Simulation summary

Task: estimate the PBE+D4 result for the (11-20) surface of B2AsSb (space group R3m) (3.5 Å film).
Answer: surface energy γ 1.2 J m⁻²

Q: What does GGA-PBEsol give for monoclinic cobalt monogermanide(100) surface (17.1 Å film)?
A: The surface energy γ is 2.0 J m⁻².

Task: estimate the DFT-LDA result for W3Ge2Si4(110) surface (space group C2/m, monoclinic) (7.6 Å film).
Answer: surface energy γ 2.5 J m⁻²

Q: What does revPBE give for the (110) surface of Ag (space group Fm-3m) (5.7 Å film) (remark: doubtful: it includes the strain energy of another functional's geometry)?
A: The surface energy γ is 0.7 J m⁻².
In experiments on Ag (Fm-3m), the mean surface energy is 1.13 J/m² (solid-vapor interface).